MgCp2 adsorbed on β-Si3N4(0001) with 6.0 NH2 and 6.0 NH per nm² (0.67 intact molecules per nm²) was studied in r2SCAN+rVV10 (remark: partly dissociated, with a bond stretched by over 18%), where its minimum Mg-N distance between adsorbate Mg and surface N equals 2.17 Å, its largest change in magnesium-carbon bond length on adsorption equals 0.977 Å and its largest change in C–C bond distance upon adsorption equals 0.015 Å.